Calculations on the (010) surface of TiWNi2Si2 (P21/m) (3.6 Å film) with DFT (PBEsol) yield a γ_surf of 2.60 J/m2.

With MS-B86bl, we obtain for TaMoSe3Te (Cm) (remark: doubtful: it includes the strain energy of another functional's geometry) a formation energy from the elements of -0.58 eV/atom.

With r²SCAN+SOC, we obtain for a neutral carbon vacancy (next to 1 Mo, 3 Ti and 2 W) in monoclinic WTi3Mo2C6 (No. 12) (supercell size: 36 atoms, reference: pure elements) (remark: doubtful: it includes the strain energy of another functional's geometry) a formation energy E_f of 0.18 eV.

Calculations on the (1 1 0) surface of tetragonal V3CoNi2 (No. 123) (3.5 Å slab) with DFT (PBEsol) yield a workfunction of 4.41 eV.

With rev-vdW-DF2, we obtain for tetragonal TiPt8 (No. 139) a DOS within ~0.4 eV of EF of 0.836 states/eV per atom.

Calculations on the (1 1 0) surface of tetragonal ordered Mg0.5Hg0.5Se (No. 122) (6.4 Å slab) with DFT (PBEsol) yield an E_vac − E_CBM of 4.12 eV.

With PBEsol+D3, we obtain for tin substituting for gallium (next to 3 As and 1 Sb) in orthorhombic Ga5Al2As3Sb4 (No. 44) (sublattice concentration 1/10) a theoretical HOMO-LUMO energy gap ΔEHL of 0.000 eV.

Calculations on MgLi2SiSe2S2 (C2) with r2SCAN meta-GGA (remark: doubtful) yield a conduction-band effective mass of 0.33 m0.